crystal; symmetry; theory; result; measured
HfMo2O8; C2/m; optB86b-vdW; "density 5.11 g/cm³; energy above competing phases 16 meV/atom"; -
MgIn2GeN4; Pc; r2SCAN; "density 5.87 g/cm³; energy above competing phases 12 meV/atom; cohesive energy 4.10 eV/atom"; -
Sr2Ta5O9; P4/mmm; r2SCAN; "density 9.87 g/cm³; energy above competing phases 48 meV/atom; cohesive energy 7.12 eV/atom; states at Fermi level 0.13 per eV per atom"; -
BaLa2Ru; Pmmn; PBEsol; "density 5.98 g/cm³; energy above competing phases 40 meV/atom; states at Fermi level 0.63 per eV per atom"; -
TaReAs; Pnma; r2SCAN; "density 15.56 g/cm³; energy above competing phases 343 meV/atom; cohesive energy 6.22 eV/atom; states at Fermi level 0.46 per eV per atom"; -
CeCr(BO3)2; R-3; r²SCAN+U; "density 4.72 g/cm³; energy above competing phases 6 meV/atom"; -
VFe3Al2; P-3m1; r2SCAN; "density 6.23 g/cm³; energy above competing phases 59 meV/atom; cohesive energy 4.51 eV/atom; states at Fermi level 0.62 per eV per atom"; -
BaSe3; P-421m; r2SCAN; "density 5.36 g/cm³; energy above competing phases -20 meV/atom; cohesive energy 3.65 eV/atom"; density = 5.52 g/cm³ (BaS3 type, X-ray powder diffraction)
Cu2MnSiSe4; Pmn21; r²SCAN+rVV10; "density 5.10 g/cm³; energy above competing phases 7 meV/atom; cohesive energy 3.91 eV/atom"; -
Cr3B4; Immm; r2SCAN; "density 5.77 g/cm³; energy above competing phases 11 meV/atom; cohesive energy 5.41 eV/atom; states at Fermi level 0.44 per eV per atom"; density = 5.76 g/cm³ (orthorhombic)
Mg2NiGe2; C2/m; r2SCAN; "density 5.00 g/cm³; energy above competing phases 37 meV/atom; cohesive energy 3.45 eV/atom; states at Fermi level 0.31 per eV per atom"; -
delta-HfN; -; revTPSS; "density 13.83 g/cm³; states at Fermi level 0.30 per eV per atom"; density = 13.7 g/cm³ (cubic, approximate)
Pd3TlH; Pm-3m; r2SCAN; "density 12.69 g/cm³; energy above competing phases -36 meV/atom; cohesive energy 3.62 eV/atom; states at Fermi level 0.08 per eV per atom"; -
SiSe; Pnma; vdW-DF3-opt2; "density 4.17 g/cm³; energy above competing phases 140 meV/atom; states at Fermi level 0.03 per eV per atom"; -
ErPO4; I41/amd; r2SCAN; "density 6.24 g/cm³; energy above competing phases -183 meV/atom"; -
Ba9Y2Si6O24; R-3; r²SCAN+rVV10; "density 5.13 g/cm³; energy above competing phases 9 meV/atom; cohesive energy 6.46 eV/atom"; -
Sr2ZnAsN; P21/m; r²SCAN+rVV10; "density 4.91 g/cm³; energy above competing phases -59 meV/atom; cohesive energy 3.71 eV/atom"; -
V2N; P42/mnm; r2SCAN; "density 6.07 g/cm³; cohesive energy 5.71 eV/atom; states at Fermi level 0.859 per eV per atom"; V2N (hexagonal, P-31m): density = 5.99 g/cm³ (theoretical density)
Cu5O2(AsO4)2; P-1; r²SCAN+U; "density 5.13 g/cm³; energy above competing phases 14 meV/atom"; -
ZrNI; R-3m; r²SCAN+rVV10; "density 6.10 g/cm³; energy above competing phases 13 meV/atom; cohesive energy 5.73 eV/atom"; ZrNI (FeOCl type, Pmmn): density = 5.31 g/cm³ (X-ray density, X-ray powder diffraction)
PtSnS; Pca21; r2SCAN; "density 9.82 g/cm³; energy above competing phases -100 meV/atom; cohesive energy 4.63 eV/atom"; PtSnS (orthorhombic): density = 10.06 g/cm³ (X-ray density)
La3Mg7Ir4; C2/m; r2SCAN; "density 7.48 g/cm³; energy above competing phases 35 meV/atom; cohesive energy 4.22 eV/atom; states at Fermi level 0.40 per eV per atom"; -
Sr4PdO6; R-3c; r2SCAN; "density 5.65 g/cm³; energy above competing phases -29 meV/atom; cohesive energy 5.01 eV/atom"; -
PdAuO2; C2/m; r2SCAN; "density 10.04 g/cm³; energy above competing phases 41 meV/atom; cohesive energy 3.64 eV/atom; states at Fermi level 0.10 per eV per atom"; -